Computed values

Task: estimate the DFT-PBE result for Ga2AlN2P (P3m1).
Answer: unit-cell parameter a 3.399 angstrom, cell length c 16.90 angstrom, mass per unit volume 4.427 g cm⁻³, average nearest-neighbor distance 2.023 angstrom, minimum first-shell coordination distance d_min of Al 1.905 angstrom and maximum first-shell bond length around aluminum 2.021 angstrom

Q: What does DFT-PBEsol give for Ga1 O3 Sc1 (R-3) (ε_[11-20] = -0.75%, uniaxial)?
A: The unit-cell parameter a is 5.169 angstrom, the cell length c is 13.85 angstrom, the mass per unit volume is 5.087 g cm⁻³, the average nearest-neighbor distance is 1.965 angstrom, the minimum first-shell coordination distance d_min of Ga is 1.943 angstrom and the maximum first-shell bond length around gallium is 2.093 angstrom.

Q: What does DFT-PBE give for rutile ruthenium dioxide?
A: The unit-cell parameter a is 4.524 angstrom, the cell length c is 3.121 angstrom, the mass per unit volume is 6.918 g cm⁻³, the average nearest-neighbor distance is 1.956 angstrom, the minimum first-shell coordination distance d_min of O is 1.956 angstrom and the maximum first-shell bond length around oxygen is 1.995 angstrom.
Experimentally, RuO2 (P42/mnm) has a = 4.49, c = 3.11 Å (tetragonal) and a density of 7.2 g/cm³ (tetragonal).

Q: What does DFT-PBE give for Fe3 Ni5 (Pmm2) (-0.5% biaxial strain parallel to (001))?
A: The unit-cell parameter a is 2.496 angstrom, the b-axis length is 7.018 angstrom, the cell length c is 5.092 angstrom, the mass per unit volume is 8.584 g cm⁻³, the average nearest-neighbor distance is 2.483 angstrom and the minimum first-shell coordination distance d_min of Ni is 2.467 angstrom.